First-principles data

According to HSE06 on r²SCAN geometries, Bi-doped 4H-SiC (P6₃mc, 1.0×10²¹ cm⁻³, 2.08% of C sites substituted) (neutral dopant in a periodic supercell, hexagonal site with 4 Si neighbors, undoped r2SCAN lattice parameters, 3m site symmetry, without SOC) (remark: this method missed its lab check; another form is close in energy, and other methods may prefer it) has a theoretical Eg(charged) − Eg(neutral) for the undoped host with as many extra electrons in jellium of -0.034 eV, an electron optical effective mass (undoped host, same electron concentration, jellium background) of 0.416 mₑ and a bare plasma energy of the jellium-doped host at the same electron density of 1.83 eV. At the RPBE//rev-vdW-DF2 level, the loss of one O atom from adsorbed CHCHCHO to the Cu(111) surface, leaving CHCHCH* and O* shows a barrier height from the adsorbed reactant to the transition state of 1.81 eV. At the LDA + Kubo-Greenwood on PBEsol geometries level, randomly placed Si atoms on Ru sites in Ru (P63/mmc) (6.2 per 100 lattice sites, atoms at rest, averaged over directions) (remark: not checked against measurements) shows a residual (zero-temperature) resistivity of 47.5 μΩ cm and a residual resistivity per unit defect concentration of 7.6 μΩ cm per % of sites. According to transition-state theory on rev-vdW-DF2//r²SCAN+rVV10, the reaction SiH3CH3(g) → SiH2CH3* + H* (dissociative adsorption) at two neighbouring rebonded atoms at a step's foot (bare Si and bare Si) on clean Si(001)-2×1 with rebonded SB steps (4.73 nm² cell) (remark: r2SCAN+rVV10 missed its lab check on barriers; the steps were kept buckled, though a level form with spins is lower in some methods) has a log10 of the gas-surface reaction rate in s⁻¹ per free site at a reactant gas pressure of 1 Torr and 400 °C of 4.0, a log10 of the gas-surface reaction rate in s⁻¹ per free site at a reactant gas pressure of 1 Torr and 600 °C of 3.6, a log10 of the gas-surface reaction rate in s⁻¹ per free site at a reactant gas pressure of 1 Torr and 800 °C of 3.4 and a log10 of the gas-surface reaction rate in s⁻¹ per free site at a reactant gas pressure of 1 Torr and 1000 °C of 3.2. At the RPBE//rev-vdW-DF2 level, AlH3 on Rh(111) (remark: the same calculation in rev-vdW-DF2 missed its lab check) shows an adsorption energy (negative values indicate binding) of -3.10 eV and a formation energy relative to Al(s) and H2(g) of -1.80 eV. According to r²SCAN+rVV10, one CH4 molecule on free-standing graphene with a six-atom hole (one ring) whose 6 rim atoms are replaced by N (at the transition state for passing through) (remark: the molecule can also react with the sheet) has a maximum atomic displacement in the sheet of 0.08 Å, a membrane deformation energy of 0.08 eV and a net spin moment of 0.00 Bohr magnetons. According to LAK ΔSCF on r²SCAN geometries, an O atom (neighbours Ga at 1.83 Å (which has 4 O), Zn at 2.05 Å (5 O), Zn at 2.20 Å (5 O), In at 2.27 Å (6 O); 3.55 Å from the defect) at an O vacancy (charge +2; the missing O was bonded to 1 In, 2 Ga and 1 Zn; nearest metals In at 2.4 Å, Ga at 2.5 Å, Zn at 2.5 Å, Ga at 2.7 Å and Ga at 3.3 Å) in amorphous InGaZnO4 of low density (5.53 g/cm³) (remark: not checked against measurements; a learned potential made the glass; without the cell's charged background, about 0.2 eV higher per unit of positive charge) has a ΔEB(O 1s) with respect to the pristine-film O average of 0.10 eV. At the TASK on r²SCAN geometries level, Si-doped GaAs (F-43m, 6.9×10²⁰ cm⁻³, 3.12% of Ga sites substituted) (periodically doped with neutral impurities, r2SCAN cell parameters from before doping, excluding SOC) (remark: the same calculation in HSE06 missed its lab check; the sampled k-points may miss some valleys) shows a Fermi level position above the VBM of 2.114 eV, a blue shift of the absorption edge of 0.636 eV, an electron effective mass from the plasma frequency of 0.211 mₑ and an unscreened plasma energy ħω_p of 2.12 eV. According to r²SCAN+rVV10, wurtzite AlN with Ca on 4.17% of the cation sites and Hf on 4.17% of the cation sites (stress-free, one quasi-random Al44Ca2Hf2N48 cell) (remark: this method missed its lab check) has an electromechanical coupling coefficient k_t² of 9.2 %. According to RPBE-D3//r²SCAN+rVV10, octamethylcyclotetrasiloxane adsorbed on α-cristobalite SiO2(101) with 4.9 single silanols per nm² (molecular adsorption, coverage 0.61 nm⁻²) (remark: the same calculation in r2SCAN+rVV10 missed its lab check) has an E_ads (negative for stable adsorption) of -0.98 eV. According to PBE0-D3(BJ)/SMD//B3LYP-D4, the aqueous cleavage of the Si-O bond of Si(CH2SiH3)(OH)2-OSiH3 (a cluster model of a low-k film or a silane's monolayer) by acid hydrolysis with H3O⁺ (plus 3 explicit H2O, etchant conc. 1 M, proceeding associatively) (remark: this method missed its lab check; probably too high, as the hydronium must stay beside the bond) has a free energy of the pre-reaction complex with respect to the isolated reactants at 25 °C of 26.2 kJ mol⁻¹, a relative Gibbs energy of TS1 (Si-O bond forming and H transfer, 25 °C, separated reactants taken as zero) of 100.2 kJ mol⁻¹, a free energy of the adduct intermediate relative to the isolated reactants at 25 °C of 84.1 kJ mol⁻¹, a ΔG_TS2 (Si-O breaking + H transfer, T = 25 °C, relative to the free reactants) of 90.0 kJ mol⁻¹ and a G_rel of the product complex (25 °C, reference: infinitely separated reactants) of 44.0 kJ mol⁻¹. At the ωB97M-V//ωB97X-D3(BJ) level, the gas-phase dissociative ionization e⁻ + AlF3(SMe2) → AlF2(SMe2) + F⁺ + 2 e⁻ (remark: not checked against measurements) shows a 0 K thermochemical threshold energy of 24.51 eV. According to r²SCAN-D4//ωB97X-D3(BJ), the gas-phase dissociative ionization e⁻ + GaMe2(OtBu) → GaMe(OtBu)⁺ + CH3 + 2 e⁻ (remark: not checked against measurements) has a 0 K thermochemical threshold energy of 9.21 eV. According to harmonic transition-state theory on r²SCAN+rVV10//rev-vdW-DF2, Ta(NH)I2* → TaI2* + NH* on the N-terminated ε-TaN(10-11) surface (remark: the same calculation in rev-vdW-DF2 missed its lab check on barriers; the saddle has no imaginary mode on a rigid slab) has a log10(k1/s⁻¹), forward step, T = 200 °C of 1.1, a log10(k1/s⁻¹), forward step, T = 300 °C of 3.1, a log10(k1/s⁻¹), forward step, T = 400 °C of 4.5 and a common logarithm of the rate constant of the back reaction in s⁻¹ per site, at 300 °C and unit coverages of 7.5. At the r2SCAN level, substitutional Pb on the Ga site (Pb_Ga) in gallium(III) nitride (most favourable atomic arrangement for each defect charge) (remark: not checked against measurements) shows a lowest eigenvalue of the elastic dipole tensor in charge state +1, with the Fermi level at the VBM (positive for lattice expansion) of 11.1 eV, an elastic dipole P_mid (intermediate eigenvalue, positive for outward expansion of the crystal), charge +1, EF = VBM of 14.2 eV and a largest eigenvalue of the defect force-dipole tensor at charge +1, with the Fermi level at the valence band edge (positive when the defect expands the lattice) of 14.2 eV. According to r2SCAN, As-doped Ge (Fd-3m, 6.8×10²⁰ cm⁻³, 1.56 at.% substitutional As) (periodic dopants in the neutral charge state, undoped r2SCAN lattice vectors, spin-orbit effects omitted, bottom of the conduction band taken at L) (remark: the same calculation in HSE06 missed its lab check) has a Burstein–Moss shift ΔEBM (undoped host, rigid bands, same electron concentration) of 0.504 eV, an optical effective mass m*_opt from rigidly filling the undoped host's conduction band with as many electrons of 0.167 mₑ and a bare plasma energy for the same number of electrons in the rigid bands of the undoped host of 2.37 eV. According to r²SCAN+rVV10//rev-vdW-DF2, AlH(CH3)F* → AlH(CH3)* + F* on Al/Rh-terminated RhAl(110) (remark: this method puts whole depositions too far uphill; a bond is so stretched that an adsorbate may be little more than its pieces) has a reaction energy with each species adsorbed separately of 0.83 eV. At the LAK with a full core hole on r²SCAN geometries level, an O atom (neighbours Ga at 1.92 Å (which has 4 O), Zn at 2.16 Å (4 O), In at 2.20 Å (5 O), In at 2.25 Å (5 O)) in amorphous 5:1:6 indium-gallium-zinc oxide (quenched sample no. 2, free of defects, convolved with a 1 eV broadening function, energies calibrated on the observed peak of ZnO) (remark: not checked against measurements; a learned potential made the glass) shows an O K-edge XANES peak cross-section (only peak) of 1.26 Mb. According to LAK with a full core hole on r²SCAN geometries, the O atom (of those within 4 Å) whose 1s level changes most at an O vacancy (charge 0) in amorphous 3:1:1 indium-gallium-zinc oxide (remark: such values missed their lab check; a learned potential made the glass; some sites may ionize in a larger cell; some sites include a lasting rearrangement of the glass) has a change in centroid energy of an atom's O K-edge absorption on introducing the defect, average of 16 sites of -0.08 eV, a ΔE_centroid (O K-edge XAS, same atom with defect minus without, min over 16 sites) of -0.67 eV, a ΔE_centroid (O K-edge XAS, same atom with defect minus without, max over 16 sites) of 0.30 eV, a SD (1σ) of the shift in O K-edge XANES centroid energy over 16 sites of 0.25 eV, a shift of the centroid of the O K-edge absorption (relative to the same atom without the defect, mean over the 3 sites where it's bonded to 3 In) of -0.15 eV and an O K-edge absorption centroid shift relative to the same atom without the defect, averaged over the 3 sites coordinated by 3 In and 1 Ga of -0.32 eV. According to PBEsol, perovskite-structured BaTiO3 ((001) film at +1% biaxial strain, space group Amm2) (remark: not checked against measurements) has an E(strained) − E(stress-free) of 3.9 meV per formula unit and a mean in-plane stress (positive for tension) of 1.0 GPa. According to scalar-relativistic ωB97M-V, a pair of neutral Fe and Os atoms in vacuum (lowest potential curve found, separated-atom asymptote set to zero) (remark: not checked against measurements) has an interaction potential at an internuclear distance of 0.3 Å of 10788.5 eV, an interaction potential at an internuclear distance of 0.35 Å of 7139.9 eV, an interaction potential at an internuclear distance of 0.4 Å of 4824.9 eV, an interaction potential at an internuclear distance of 0.45 Å of 3365.8 eV, an interaction potential at an internuclear distance of 0.5 Å of 2414.5 eV and an interaction potential at an internuclear distance of 0.6 Å of 1301.9 eV. At the rev-vdW-DF2 level, EtCp adsorbed on Ni(111) shows a q_ads (Bader) of -0.29 e, an adsorption-induced work function shift Δφ for a surface area of 0.85 nm² per adsorbate of -1.18 eV and a maximum harmonic vibrational wavenumber of the adsorbate of 3085 1/cm. According to RPBE, a single Al adatom on the mixed Al–Cu-terminated C2/m CuAl(100) surface (lowest-energy termination of the ideal cut, indices refer to the β = 125° cell) (remark: the same calculation in r2SCAN missed its lab check on pure metals' adatoms; a lower path may exist; this ideal face wouldn't be stable in equilibrium) has an activation energy for migration across [0-10] of 0.89 eV and an activation energy for diffusion perpendicular to [0-10] (formation + migration), stoichiometric crystal at 300 °C of 1.27 eV. According to LDA, wurtzite-type AlN with calcium substituted on 16.7% and zirconium on 16.7% of the cation sites ((0001) epitaxial film, 0% biaxial strain, alloy modeled by one Al32Ca8Zr8N48 SQS) (remark: not checked against measurements) has a lattice constant a of 3.285 Å and a c-axis lattice parameter of 5.085 Å. According to PBEsol + dilute-defect thermodynamics with r²SCAN vibrations, a missing Si atom (v_Si) in yttrium monosilicide (No. 63) (remark: the same calculation in r2SCAN missed its lab check on diffusion in compounds) has a log10 ceq (per lattice site) at 400 °C, stoichiometric composition of -16.4, a log10 of the equilibrium defect concentration per lattice site at 400 °C with 0.2 at.% excess Si of -23.6 and a log10 of the equilibrium defect concentration per lattice site at 400 °C with 0.2 at.% excess Y of -2.4. According to r²SCAN+rVV10 + harmonic transition-state theory on rescaled r²SCAN geometries and vibrations, diffusion of interstitial C in Ni2Al3 (No. 164) (direction of minimum diffusion coefficient: [001]) (remark: not checked against measurements) has a log10 of the diffusion coefficient in m²/s at 100 °C of -18.4, a log10 of the diffusion coefficient in m²/s at 400 °C of -12.9, a log10 of the diffusion coefficient in m²/s at 800 °C of -10.3, an Arrhenius activation energy Ea of diffusion at 400 °C of 0.92 eV and a log10 of the diffusion pre-exponential factor D0 (m²/s) at 400 °C of -6.0. At the ωB97M-V//ωB97X-D3(BJ) level, the gas-phase dissociative electron attachment e⁻ + Ga(C5Me5)Me2 → GaMe2⁻ + C5Me5 (remark: not checked against measurements) shows a 0 K thermochemical threshold energy of 1.70 eV. At the HSE06 level, a missing Si atom (v_Si) in zircon (ZrSiO4) (most favourable atomic arrangement for each defect charge) (remark: the same atoms are lower as another defect; a doubtful state; not checked against measurements) shows a relaxation volume ΔV_rel of the 0 charge state of 5.1 Å3. According to RPBE on r²SCAN geometries, substitutional Li on the Ni site (Li_Ni) in nickel monosilicide (No. 62) (remark: not checked against measurements) has an E_sol(Li), μ_Li = E_bulk(Li), μ_Ni = E_bulk(Ni) of 1.60 eV. According to PBEsol ΔSCF on r²SCAN+rVV10 geometries, a surface N atom (bonded to H and Si, and to Hf of the adsorbate; accepting an H bond from N, donating an H bond to N; 0.1 Å above the adsorbate-free surface's top heavy atom) beside the adsorbed product of the step N-Hf(C5H5)(NMe2)2* + N2H4 → N-Hf(C5H5)(NMe2)(NHNH2)* + HNMe2 (earlier: HfCp(NMe2)3 binds at N-H and loses NMe2 as HNMe2) on (0001) surface of β-Si3N4 with NH2 and NH coverages of 6.0 and 6.0 nm⁻² (at a coverage of 0.67/nm²) (remark: its lab check passed, but had no case like this; the product may have lower forms) has an EB(N 1s) (adsorbate-free surface E_vac = 0, calibrated to one experimental line) of 400.46 eV and a N 1s relative binding energy (substrate line set to zero) of -0.09 eV. According to harmonic transition-state theory on r²SCAN+rVV10//rev-vdW-DF2, the loss of one F atom from adsorbed SiF2 to the Ir(211) surface, leaving SiF* and F* (remark: the same calculation in rev-vdW-DF2 missed its lab check on barriers) has a log10(k1/s⁻¹), forward step, T = 200 °C of 5.0, a log10(k1/s⁻¹), forward step, T = 300 °C of 6.3, a log10(k1/s⁻¹), forward step, T = 400 °C of 7.2, a common logarithm of the rate constant of the back reaction in s⁻¹ per site, at 300 °C and unit coverages of 5.2 and a log₁₀ of the surface reaction probability per collision from the gas phase at 300 °C of 0.0. According to r2SCAN, heazlewoodite-type nickel subselenide (r2SCAN-optimized geometry) has a mean Fermi velocity vF of 4.03 ×10⁵ m/s.